DFT results

| Crystal | Space group | Case | Functional | Result |
|---|---|---|---|---|
| LaY7O12 | C2/c | at 300 K | r2SCAN | lattice thermal conductivity κL in the a direction 7.9 W m⁻¹ K⁻¹; lattice thermal conductivity along [010] 8.0 W m⁻¹ K⁻¹; κL,c 8.0 W m⁻¹ K⁻¹ |
| Cs2AlP3O10 | P21/c, #14 | calculated at 300 K | r2SCAN | lattice thermal conductivity (kL) 0.68 W m⁻¹ K⁻¹; κL (isotopically pure) 0.68 W m⁻¹ K⁻¹; κL at 100 nm grain size 0.64 W m⁻¹ K⁻¹; phonon thermal diffusivity 0.41 mm²/s; CV/V 1.67 MJ/(m³ K); heat-capacity-weighted relative anharmonic linewidth (% of phonon frequency) 3.2 |